r²SCAN+rVV10 predicts that Tl3Ce3TiS8 (R-3m) has an average net Bader charge per Tl atom of 0.63 e, an average net Bader charge per Ce atom of 1.86 e, an average net Bader charge per Ti atom of 1.89 e and an average net Bader charge per S atom of -1.17 e.